First-principles data

cubic RuSi (Pm-3m), interstitial vanadium diffusion / RPBE on r2SCAN geometries (remark: not checked against measurements; a lower path may be missing) / Em (3D) 0.37 eV / transition-state solution energy of V, highest saddle, vs. elemental bulk V 6.53 eV / migration barrier for purely interstitial diffusion, without occupying a host lattice site 0.21 eV
RhAl (Pm-3m), Ca migration by the vacancy mechanism, on Al's site, paired with a vacancy of Al / PBEsol on r2SCAN geometries (remark: not checked against measurements; an upper bound; activation energies built on it missed their lab check) / Em (3D) 1.99 eV / peak energy of the highest impurity–vacancy exchange step, measured from the most strongly bound impurity–vacancy pair 1.39 eV
orthorhombic Ni2Si (Pnma), vacancy-mediated migration of rhodium, on Ni's site, paired with a vacancy of Ni, axes b < a < c / r²SCAN (remark: not checked against measurements; activation energies built on it missed their lab check) / energy barrier for migration parallel to [010] 1.29 eV / upper estimate of the hopping barrier for two-dimensional migration within the (100) plane 1.89 eV / upper bound on the barrier to 3D long-range migration, Em 2.13 eV / peak energy of the highest impurity–vacancy exchange step, measured from the most strongly bound impurity–vacancy pair 1.21 eV
TaB2 (P6/mmm), Mo migration by the vacancy mechanism, on Ta's site, paired with a vacancy of Ta / PBEsol on r2SCAN geometries (remark: not checked against measurements; activation energies built on it missed their lab check) / in-plane migration barrier, (001) plane 5.91 eV / upper bound on the barrier to 3D long-range migration, Em 8.58 eV / peak energy of the highest impurity–vacancy exchange step, measured from the most strongly bound impurity–vacancy pair 5.20 eV
hexagonal TaSi2 (P6222), Pd_i migration / optB86b-vdW on r2SCAN geometries (remark: not checked against measurements) / energy barrier for migration parallel to [100] 1.41 eV / Em (3D) 1.68 eV / transition-state solution energy of Pd, highest saddle, vs. elemental bulk Pd 4.32 eV
IrO2 (P42/mnm), Mo migration by the interstitial mechanism / HSE06 on r2SCAN geometries (remark: not checked against measurements; a hybrid on so coarse a k-mesh is unreliable in a metal) / energy barrier for migration parallel to [001] 0.34 eV
tetragonal Al3Ru2 (I4/mmm), vacancy-mediated migration of rhodium, on Ru's site, paired with a vacancy of Ru / optB86b-vdW on r2SCAN geometries (remark: not checked against measurements; an upper bound; activation energies built on it missed their lab check) / in-plane migration barrier, (001) plane 3.11 eV / upper bound on the barrier to 3D long-range migration, Em 6.45 eV / peak energy of the highest impurity–vacancy exchange step, measured from the most strongly bound impurity–vacancy pair 2.87 eV
AuAl2 (Fm-3m), Cu migration by the vacancy mechanism, on Al's site, paired with a vacancy of Al / RPBE on r2SCAN geometries (remark: not checked against measurements; an upper bound; activation energies built on it missed their lab check) / Em (3D) 0.88 eV / peak energy of the highest impurity–vacancy exchange step, measured from the most strongly bound impurity–vacancy pair 0.54 eV
NiAl (Pm-3m), Os migration by the vacancy mechanism, starting from Os on Al's site and a vacancy of Al, whose lowest pair has Os moved to Ni's site / r²SCAN (remark: not checked against measurements; a lower, disordered structure isn't counted; an upper bound; activation energies built on it missed their lab check) / Em (3D) 2.31 eV / peak energy of the highest impurity–vacancy exchange step, measured from the most strongly bound impurity–vacancy pair 1.47 eV
hexagonal TaN (P-6m2), vacancy-mediated migration of indium, on N's site, paired with a vacancy of N / optB86b-vdW on r2SCAN geometries (remark: not checked against measurements; a structure wasn't relaxed in its final electronic state; activation energies built on it missed their lab check) / in-plane migration barrier, (001) plane 3.89 eV / upper bound on the barrier to 3D long-range migration, Em 4.78 eV / peak energy of the highest impurity–vacancy exchange step, measured from the most strongly bound impurity–vacancy pair 2.42 eV
hexagonal HfB2 (P6/mmm), Os_i migration / optB86b-vdW on r2SCAN geometries (remark: not checked against measurements) / in-plane migration barrier, (001) plane 3.46 eV / upper bound on the barrier to 3D long-range migration, Em 4.10 eV / true interstitial energy above the ground-state configuration on a host lattice site 3.04 eV / migration barrier for purely interstitial diffusion, without occupying a host lattice site 0.42 eV
cubic TiC (Fm-3m), W_i migration / optB86b-vdW on r2SCAN geometries (remark: not checked against measurements) / Em (3D) 2.03 eV / true interstitial energy above the ground-state configuration on a host lattice site 1.70 eV